Ti2V2Pt (I4/mmm) | HSE06 hybrid DFT | calculated band gap 0.0 eV
CuFSrTe (P4/nmm), +2.4% strain along the [100] axis, no transverse cell relaxation | HSE06 hybrid DFT | calculated band gap 2.4 eV
MoZr4 (I4/m), lattice fixed to that of Ti4Mo | HSE06 hybrid DFT | calculated band gap 0.0 eV
wurtzite InSb, shear strain of +1.8% between the [1-100] and [0001] directions | M06-2X | calculated band gap 2.8 eV [experiment: unstrained InSb (sphalerite, F-43m): band gap = 0.17 eV (300 K, direct)]
C4Si3Ti (R3m), pressurized to 8 GPa | MN15-L | calculated band gap 1.5 eV
Sr2ScAuO6 (Fm-3m) | HSE06 hybrid DFT | calculated band gap 3.4 eV
Cs2I4InNa (P2/m) | TPSSh | calculated band gap 3.4 eV
Au2MgTa (P4/mmm) | mBEEF | calculated band gap 0.0 eV
Ba2AuSb (Fm-3m) | DFT-LDA | calculated band gap 0.5 eV
C3HfTi2 (P3m1) | rev-vdW-DF2 | calculated band gap 0.3 eV
AlCd2LiO4 (I-42m), lattice fixed to that of LiZn2AlO4 | r2SCAN meta-GGA | calculated band gap 2.0 eV
BePb2S3 (Immm) | HSE06 hybrid DFT | calculated band gap 0.0 eV
YAgSe2 (P2/m) | HSE06 hybrid DFT | calculated band gap 2.2 eV
S2Se4Sn2Zr (C2/m), pressurized to 1 GPa | HSE06+D3(BJ) | calculated band gap 0.8 eV
Sr4CdHgAs4 (Cm), -1% biaxial strain in the (001) plane | DD-RSH-CAM+SOC | calculated band gap 0.9 eV
GaZnZr (C2/m) | BEEF-vdW | calculated band gap 0.0 eV